DFT results

PBE run on ordered PtGe₀.₅Si₀.₅, (100)-oriented film, ~7 Å thick ({110} of the parent tetragonal lattice), outermost Ge replaced by Sn finished: density of states within about 0.2 eV of the Fermi level = 0.340 states/eV per atom
LDA run on rock-salt ZrN (Fm-3m), (001) surface, 9.1 Å film finished: density of states within about 0.2 eV of the Fermi level = 0.447 states/eV per atom
PBE run on ScBS3 (I-4m2), (100) surface, 5.1 Å film finished: density of states within about 0.2 eV of the Fermi level = 0.199 states/eV per atom
PBE run on CoNiSi2 (Pmc21), (010) surface, 11.5 Å film finished: density of states within about 0.2 eV of the Fermi level = 0.494 states/eV per atom
PBE run on In₃Pd₂(10-10) surface (P-3m1, No. 164), 12.0 Å thick finished: density of states within about 0.2 eV of the Fermi level = 0.396 states/eV per atom
r2SCAN run on NbGe₂(001) surface (I4/mmm, No. 139), 4.2 Å thick finished: density of states within about 0.2 eV of the Fermi level = 0.553 states/eV per atom
LDA (VWN) run on 1T-NbS₂ finished: density of states within about 0.2 eV of the Fermi level = 0.542 states/eV per atom, mean Fermi velocity = 4.868 10⁵ m/s
PBE run on In₃Ag₂(10-10) surface (P-3m1, No. 164), 8.3 Å thick finished: density of states within about 0.2 eV of the Fermi level = 0.393 states/eV per atom
PBE run on Ni2InSb (Pmn21), (100) surface, 7.6 Å film finished: density of states within about 0.2 eV of the Fermi level = 0.543 states/eV per atom
PW91 run on Fe₃Mn₂, (100)-oriented film, parent-cubic {211} orientation, with a thickness of about 10 Å finished: density of states within about 0.2 eV of the Fermi level = 1.613 states/eV per atom
RPBE run on IrPdGe (P4/nmm) finished: density of states within about 0.2 eV of the Fermi level = 0.668 states/eV per atom
PBEsol run on WTaO₄, (100)-oriented film, ~10 Å thick ({110} of the parent tetragonal lattice) finished: density of states within about 0.2 eV of the Fermi level = 0.459 states/eV per atom